Calculated properties

[rev-vdW-DF2] HfTa2C3(0 0 1) [I4/mmm, tetragonal], 6.7 Å slab: workfunction = 3.76 eV
[DFT-PBEsol] fcc calcium(1 1 0), 7.8 Å slab: workfunction = 2.47 eV [experiment: Ca (Fm-3m): work function = 2.87 eV (photoelectric)]
[DFT-r2SCAN] L12 Pd3Sn [Pm-3m], (111) surface, 9.2 Å film: workfunction = 4.74 eV
[DFT-r2SCAN] MoCrC2(10-10) [P-3m1, trigonal], 7.3 Å slab (remark: doubtful): workfunction = 4.57 eV
[RPBE] Ta2NbN3, (10-10) slab, with a thickness of about 14 Å, orientation given in the ordered crystal's own axes: workfunction = 4.26 eV
[DFT-PBEsol] SnGeSi(0 0 1) [C2/m, monoclinic], 16.0 Å thick hydrogen-passivated film: workfunction = 4.09 eV
[PW91] PbSi3C3Sn [P3m1], sheet, 1 layer (remark: doubtful): workfunction = 4.12 eV
[DFT-r2SCAN] ZrN, (10-10) film, about 8 Å thick: workfunction = 3.58 eV
[DFT-PBE] NiPt(10-10) [R-3m, rhombohedral], 4.7 Å slab: workfunction = 5.16 eV
[DFT-r2SCAN] TiZrCN [P4/mmm], (110) surface, 9.0 Å film: workfunction = 3.04 eV
[DFT-PBE] Al3NAs2 [I-4m2], (100) surface, 5.6 Å film: workfunction = 4.54 eV
[DFT-PBEsol] MoS2 (molybdenum disulphide), phosphorus substitutional on sulfur in a sheet, 1-in-24 replacement (remark: doubtful): workfunction = 5.95 eV
[r2SCAN+rVV10] InGaSe3 [R3m], sheet, 2 layers (remark: doubtful): workfunction = 6.54 eV
[DFT-r2SCAN] NiFe [P-6m2], (11-20) surface, 6.2 Å film: workfunction = 4.14 eV
[WC] NiCu(0 0 1) [P4/nmm, tetragonal], 14.1 Å slab: workfunction = 4.59 eV
[DFT-PBEsol] IrGe, (001) slab, thickness ≈ 9 Å, Si substituted for the outermost Ge: workfunction = 4.79 eV
[DFT-r2SCAN] TaNbN2 [Imm2], (010) surface, 8.6 Å film: workfunction = 4.75 eV
[DFT-PBEsol] NiZnSn2, (10-10) film, about 7 Å thick, with Ge for the outermost Sn: workfunction = 4.46 eV
[DFT-PBEsol] W2MoSi6(0 0 1) [C222, orthorhombic], 13.3 Å slab: workfunction = 4.38 eV
[DFT-PBE] TiPtSi2, (010) slab, slab thickness of about 13 Å, indexed in the ordered cell, Pt atoms nearest the surface replaced with Ni: workfunction = 4.61 eV
[DFT-PBEsol] MgBi, (11-20) slab, slab thickness of about 9 Å: workfunction = 3.64 eV
[DFT-PBEsol] rock-salt ZrC [Fm-3m], (001) surface, 14.0 Å film: workfunction = 4.05 eV [experiment: ZrC (Fm-3m): work function = 3.8 eV]
[DFT-r2SCAN] TaNbC2 [C2/m], (010) surface, 6.3 Å film: workfunction = 4.06 eV
[DFT-PBE] CuBiOTe(1 0 0) [P4/nmm, tetragonal], 6.1 Å slab (remark: doubtful): workfunction = 3.64 eV
[DFT-PBE] CdMn3Te4(10-10) [P-3m1, trigonal], 3.7 Å slab (remark: not the ground state): workfunction = 4.48 eV
[revPBE] NiAl (nickel monoaluminide), (110) slab, thickness ≈ 8 Å, Pt substituted for the outermost Al: workfunction = 4.94 eV
[vdW-DF-cx] SnSi2(1 1 0) [I4/mmm, tetragonal], 9.4 Å slab: workfunction = 4.29 eV
[PBE+D3(BJ)] fluorite-type AuGa2(1 1 1), 10.7 Å slab: workfunction = 4.20 eV
[r2SCAN+SOC] ordered PtGe0.5Si0.5, (100) slab, slab thickness of about 7 Å, indexed in the ordered cell, Ge atoms nearest the surface replaced with Sn: workfunction = 4.79 eV
[WC] Ga2CO(11-20) [P3m1, trigonal], 5.0 Å slab (remark: doubtful): workfunction = 5.02 eV
[DFT-r2SCAN] Hf2ZrCN(11-20) [R3m, rhombohedral], 4.9 Å slab: workfunction = 3.44 eV
[DFT-PBEsol] Nb2AsP [Imm2], (010) surface, 6.8 Å film: workfunction = 4.67 eV